First-principles data

Compound, Space group, Case, Method, Remark, Eb (positive if bound) [eV]
Ru, P63/mmc, "O-P pair (interstitial O and P on Ru's site), 96-site supercell, 2.98 Å apart, sharing 3 host neighbours, O beside 4 Ru", PBEsol on rescaled r2SCAN geometries, not checked against measurements, -0.153